DFT results

- a-SiO2 surface at a coverage of 4.1 OH/nm², band of the antisymmetric Hf-Cl stretch of Cl bonded to Hf (one mode per cell) at the reacting site after the step O-H* + HfCl4 → O-HfCl3* + HCl, 1.5 nm² cell: r2SCAN+rVV10 (remark: such values missed their lab check in r2SCAN+rVV10; one small patch, and a learned potential made the glass; the product may have lower forms; less sure, as it couples to atoms that were held) ν̃_harm 328 cm⁻¹, harmonic wavenumber after deuteration (H → D) 324 cm⁻¹